DFT results

With transition-state theory on rev-vdW-DF2//r²SCAN+rVV10 (no better than guessing on published processes), we obtain for the initial uptake of RuO4 after the inhibitor trichloro(propyl)silane (100 Pa; a full layer wherever it stays) on clean TiN(100) versus amorphous SiO2 with a surface OH density of 4.1 per nm² (precursor gas at 10 Pa) (remark: this method missed its lab check on sticking probabilities; first steps on ideal surfaces, not a film's selectivity; one patch of a glass that a learned potential made; the limits are for a further step that takes 1 s or no time; the slab has a lower form; this approach missed its lab check on selectivity; uptake on TiN(100) may be too high) a lower limit of log10 of the uptake rate on TiN(100) over that on SiO2 (150 °C) of 12.2, a lower limit of log10 of the uptake rate on TiN(100) over that on SiO2 (250 °C) of 10.7, a lower limit of log10 of the uptake rate on TiN(100) over that on SiO2 (350 °C) of 9.6, a upper limit of log10 of the uptake rate on TiN(100) over that on SiO2 (150 °C) of 24.7, a upper limit of log10 of the uptake rate on TiN(100) over that on SiO2 (250 °C) of 23.1 and a upper limit of log10 of the uptake rate on TiN(100) over that on SiO2 (350 °C) of 21.9.